Compound & Space group & experiment & Method & Result \\
\hline
orthorhombic Li$_{2}$SiO$_{3}$ & Cmc2$_{1}$, no. 36 & density = 2.52 g/cm³ & r2SCAN0 & calculated E$_{g}$ (direct) 8.82 eV; crystal density 2.60 g/cm3; ΔE vs. competing phases -41 meV atom⁻¹ \\
cubic Li$_{2}$Ba & Fd$\bar{3}$m, no. 227 & - & DFT-r2SCAN & crystal density 2.35 g/cm3; cohesion energy 1.72 eV per atom; total density of states (TDOS) at E$_{F}$ 0.43 per eV per atom \\
HfNI & R-3m & - & DFT-PBE & magnetic moment 0.0 μB/atom \\
Cr2RuO6 & Cmmm & - & DFT-PBE & bulk modulus K 232 GPa \\